crystal	symmetry	theory	remark	formation energy [eV per atom]
CdZn3S3Se	R3m, rhombohedral	SevenNet-0 (machine-learned potential)	-	-0.47
Ti2RhCu3Al2	P3m1	optPBE-vdW	doubtful: it includes the strain energy of another functional's geometry	-0.38
L12 ScGa3	Pm-3m, cubic	MACE-MPA-0 (machine-learned potential)	-	-0.51
Ba3Al2GeSi	C2/c, monoclinic	AM05	doubtful: it includes the strain energy of another functional's geometry	-0.40
Li2SnGeS4	Cm, monoclinic	HSE06	-	-0.83
Yb2Co3NiSi4	C222, orthorhombic	LDA	doubtful: it includes the strain energy of another functional's geometry	-0.81
VFeGa	I4mm, tetragonal	LDA	doubtful: it includes the strain energy of another functional's geometry	-0.28
AgCuHgSiSe4	I-4, tetragonal	PBEsol	-	-0.25
Ru5Co7	P3m1	r2SCAN	-	0.14
NbAg7	Fm-3m	PET-OMat-S (machine-learned potential)	-	0.27
Pb5SnZnS7	R3m, rhombohedral	MACE-MPA-0 (machine-learned potential)	-	-0.48
HfMoSe4	Cm, monoclinic	rVV10	-	-0.76
Pt2Re2Se5Te3	P3m1, trigonal	rev-vdW-DF2	-	0.04
Co2Pt2Cu	Imm2	r2SCAN	doubtful: it includes the strain energy of another functional's geometry	-0.02
BaInTe2F	P4/mmm, tetragonal	PET-MAD-S 1.6 (machine-learned potential)	-	-1.68
Co3InSn2	P4mm, tetragonal	vdW-DF-C09	doubtful: it includes the strain energy of another functional's geometry	0.18